| compound | space group | theory | DMFT bandgap Eg in the PM phase [eV] | largest instantaneous local magnetic moment along one axis from DMFT [Bohr magnetons] | maximum persistent local magnetic moment along one axis in the paramagnetic state (DMFT) [Bohr magnetons] |
|---|---|---|---|---|---|
| FeTi3S6 | P-31c | PBEsol+DMFT at 600 K with a fixed double counting, paramagnetic | 0.0 | 3.16 | 3.03 |